Computed values

| Compound | Method | Imaginary frequency of the transition state (magnitude, rigid slab) [cm⁻¹] | Zero-point vibrational energy correction to the forward reaction barrier [eV] |
|---|---|---|---|
| the reaction WH2Cp2* + O* → WH2(cyclo[CCHCHCHCH])(Cp)* + OH* on W(110) | rev-vdW-DF2 | 1362 | -0.12 |